First-principles data

According to DFT-r2SCAN, a (311)-oriented surface of cubic dipalladium silicide (Fm-3m) (11.9 Å film) has an E_surf of 1.57 J/m².
According to DFT-PBEsol, the point defect Cu_Zn (site 1 of 2) in monoclinic MgCd3Zn2O6 (Pm) (1 in 4) has a calculated electronic gap between occupied and empty levels of 0.000 eV.